amorphous In-Ga-Zn oxide (In:Ga:Zn = 4:1:1), O atom (bonded to 3 In and 1 Ga; 2.99 Å from the defect) at an O vacancy holding one H (charge +1; as H on metal; the missing O was bonded to 3 In and 1 Ga; nearest metals In at 2.2 Å, In at 2.3 Å, Zn at 2.8 Å, In at 2.8 Å and Ga at 3.3 Å) | r²SCAN (remark: not checked against measurements; a learned potential made the glass; without the cell's charged background, about 0.2 eV higher per unit of positive charge; with the core hole its sign may differ) | initial-state oxygen 1s core-electron binding energy minus its mean value in the film without defects: 0.87 eV | initial-state oxygen 1s core-electron binding energy minus that of the same atom without the defect: 0.12 eV
amorphous mixed oxide of indium, gallium and zinc in the atomic proportions 2:1:2, O atom (bonded to 1 In, 1 Ga and 2 Zn; to 1 Ga and 2 Zn without the defect; 2.54 Å from the defect) at interstitial H (charge -1; as H on metal; nearest metals Zn at 1.6 Å, Zn at 1.7 Å, Ga at 2.8 Å, Zn at 3.3 Å and Ga at 3.3 Å) | r²SCAN (remark: not checked against measurements; a learned potential made the glass; usually not the lowest form at this charge; without the cell's charged background, about 0.2 eV higher per unit of positive charge; with the core hole its sign may differ) | initial-state oxygen 1s core-electron binding energy minus its mean value in the film without defects: -0.01 eV | initial-state oxygen 1s core-electron binding energy minus that of the same atom without the defect: 0.13 eV
amorphous Ga-Zn mixed oxide with a molar Ga-to-Zn ratio of 1:1, O atom (bonded to 2 Ga and 1 Zn; 2.71 Å from the defect) at an O vacancy holding one H (charge +1; as H on metal; the missing O was bonded to 2 Ga and 2 Zn; nearest metals Zn at 1.6 Å, Zn at 1.9 Å, Ga at 3.1 Å, Zn at 3.1 Å and Ga at 3.2 Å) | r²SCAN (remark: not checked against measurements; a learned potential made the glass; includes a lasting rearrangement of the glass; without the cell's charged background, about 0.2 eV higher per unit of positive charge; with the core hole its sign may differ) | initial-state oxygen 1s core-electron binding energy minus its mean value in the film without defects: -0.03 eV | initial-state oxygen 1s core-electron binding energy minus that of the same atom without the defect: 0.19 eV
amorphous mixed oxide of indium, gallium and zinc in the atomic proportions 2:1:3, O atom (bonded to 3 In and 1 Ga; 2.75 Å from the defect) at an O vacancy holding two H (charge 0; as two H on metals; the missing O was bonded to 1 In and 2 Zn; nearest metals Zn at 2.2 Å, In at 2.2 Å, Zn at 2.4 Å, In at 2.9 Å and Zn at 3.2 Å) | r²SCAN (remark: not checked against measurements; a learned potential made the glass; with the core hole its sign may differ) | initial-state oxygen 1s core-electron binding energy minus its mean value in the film without defects: 0.20 eV | initial-state oxygen 1s core-electron binding energy minus that of the same atom without the defect: -0.10 eV
amorphous InGaZnO4, O atom (bonded to 1 In, 1 Ga and 1 Zn; 3.51 Å from the defect) at an O vacancy (charge +2; the missing O was bonded to 1 Ga and 2 Zn; nearest metals Zn at 2.3 Å, Zn at 3.0 Å, Ga at 3.4 Å, Zn at 3.5 Å and Ga at 3.6 Å) | r²SCAN (remark: not checked against measurements; a learned potential made the glass; includes a lasting rearrangement of the glass; without the cell's charged background, about 0.2 eV higher per unit of positive charge; with the core hole its sign may differ) | initial-state oxygen 1s core-electron binding energy minus its mean value in the film without defects: 0.08 eV | initial-state oxygen 1s core-electron binding energy minus that of the same atom without the defect: -0.19 eV
amorphous In-Ga-Zn oxide (In:Ga:Zn = 3:1:1), O atom (bonded to 2 In, 1 Ga and 1 Zn; 2.59 Å from the defect) at an O vacancy holding one H (charge -1; as H on metal; the missing O was bonded to 3 In and 1 Ga; nearest metals Ga at 1.7 Å, In at 2.4 Å, In at 2.6 Å, In at 2.9 Å and In at 3.4 Å) | r²SCAN (remark: not checked against measurements; a learned potential made the glass; it may ionize in a larger cell; metals trap two of the electrons, and in HSE06 such forms are almost never as stable as charge +1; includes a lasting rearrangement of the glass; without the cell's charged background, about 0.2 eV higher per unit of positive charge; with the core hole its sign may differ) | initial-state oxygen 1s core-electron binding energy minus its mean value in the film without defects: -0.01 eV | initial-state oxygen 1s core-electron binding energy minus that of the same atom without the defect: -0.19 eV
amorphous In-Zn mixed oxide with a molar In-to-Zn ratio of 5:1, O atom (bonded to 3 In and 1 Zn; 3.11 Å from the defect) at interstitial H (charge -1; as H on metal; nearest metals In at 1.9 Å, In at 2.3 Å, Zn at 2.6 Å, Zn at 2.9 Å and In at 3.2 Å) | r²SCAN (remark: not checked against measurements; a learned potential made the glass; usually not the lowest form at this charge; without the cell's charged background, about 0.2 eV higher per unit of positive charge; with the core hole its sign may differ) | initial-state oxygen 1s core-electron binding energy minus its mean value in the film without defects: 0.16 eV | initial-state oxygen 1s core-electron binding energy minus that of the same atom without the defect: 0.15 eV
amorphous In-Zn oxide (In:Zn = 1:3), O atom (bonded to 1 In and 3 Zn; 2.94 Å from the defect) at an O vacancy holding one H (charge +1; as H on metal; the missing O was bonded to 2 In and 2 Zn; nearest metals Zn at 1.8 Å, Zn at 2.3 Å, In at 2.5 Å, In at 2.6 Å and Zn at 2.8 Å) | r²SCAN (remark: not checked against measurements; a learned potential made the glass; without the cell's charged background, about 0.2 eV higher per unit of positive charge; with the core hole its sign may differ) | initial-state oxygen 1s core-electron binding energy minus its mean value in the film without defects: -0.17 eV | initial-state oxygen 1s core-electron binding energy minus that of the same atom without the defect: -0.08 eV
amorphous Ga₂O₃, O atom (bonded to 3 Ga; 2.91 Å from the defect) at interstitial H (charge -1; as H on metal; nearest metals Ga at 1.6 Å, Ga at 2.5 Å, Ga at 2.6 Å, Ga at 2.8 Å and Ga at 3.7 Å) | r²SCAN (remark: not checked against measurements; a learned potential made the glass; usually not the lowest form at this charge; includes a lasting rearrangement of the glass; without the cell's charged background, about 0.2 eV higher per unit of positive charge; with the core hole its sign may differ) | initial-state oxygen 1s core-electron binding energy minus its mean value in the film without defects: 0.25 eV | initial-state oxygen 1s core-electron binding energy minus that of the same atom without the defect: 0.05 eV
amorphous Ga-Zn oxide (Ga:Zn = 1:5), O atom (bonded to 4 Zn; 3.07 Å from the defect) at interstitial H (charge -1; as H on metal; nearest metals Zn at 1.7 Å, Zn at 1.8 Å, Zn at 2.6 Å, Zn at 3.3 Å and Zn at 3.3 Å) | r²SCAN (remark: not checked against measurements; a learned potential made the glass; usually not the lowest form at this charge; without the cell's charged background, about 0.2 eV higher per unit of positive charge; with the core hole its sign may differ) | initial-state oxygen 1s core-electron binding energy minus its mean value in the film without defects: 0.08 eV | initial-state oxygen 1s core-electron binding energy minus that of the same atom without the defect: -0.09 eV
amorphous In-Ga-Zn oxide (In:Ga:Zn = 4:2:3), O atom (bonded to 2 In and 2 Zn; 3.13 Å from the defect) at an O vacancy holding one H (charge +1; as H on metal; the missing O was bonded to 2 In and 1 Ga; nearest metals Ga at 1.7 Å, In at 2.2 Å, In at 2.3 Å, Zn at 2.7 Å and Zn at 3.5 Å) | r²SCAN (remark: not checked against measurements; a learned potential made the glass; without the cell's charged background, about 0.2 eV higher per unit of positive charge; with the core hole its sign may differ) | initial-state oxygen 1s core-electron binding energy minus its mean value in the film without defects: -0.12 eV | initial-state oxygen 1s core-electron binding energy minus that of the same atom without the defect: 0.21 eV
amorphous mixed oxide of indium, gallium and zinc in the atomic proportions 3:1:2, O atom (neighbours Zn at 1.94 Å (which has 3 O), Zn at 1.97 Å (4 O), Zn at 1.99 Å (4 O), Zn at 2.00 Å (4 O); 3.18 Å from the defect) at an O vacancy (charge 0; the missing O was bonded to 1 In, 1 Ga and 2 Zn; nearest metals Ga at 1.8 Å, Zn at 1.9 Å, Zn at 2.4 Å, In at 2.5 Å and In at 3.4 Å) | r²SCAN (remark: not checked against measurements; a learned potential made the glass; with the core hole its sign may differ) | initial-state oxygen 1s core-electron binding energy minus its mean value in the film without defects: 0.27 eV | initial-state oxygen 1s core-electron binding energy minus that of the same atom without the defect: 0.28 eV